Calculated properties

crystal  symmetry  system  theory  valence band maximum below the vacuum level [eV]
(11-20) rhombohedral MgPb3SnS5 surface  R3m, #160  6.1 Å thin film  TASK  4.21